Simulation summary

When Mn6Ga5 [P63/mmc] is calculated with r2SCAN, the average volume of manganese atoms by Bader partitioning is 12.9 Å³ and the average volume of gallium atoms by Bader partitioning is 17.0 Å³.
We ran r2SCAN+rVV10 on K4TlCl5 [I4/m] and found that its formation energy per atom is -2.07 eV per atom.